Calculated properties

4H-SiC, silicon-on-carbon antisite defect, 4H polytype, charge +1, nearly C3v symmetry by RPBE at r²SCAN's lattice (remark: may depend on the cell's size and k-points) => mean Si–Si distance (defect Si to 4 neighbours) 2.178 Å
zinc blende Si0.5Ge0.5 (F-43m), silicon self-interstitial, an ordered alloy, charge +2, Td symmetry by HSE06 at r²SCAN's lattice (remark: further local modes may be missing) => average Si–Si bond length over 4 bonds to the defect Si in a 64-site supercell with one k-point 2.487 Å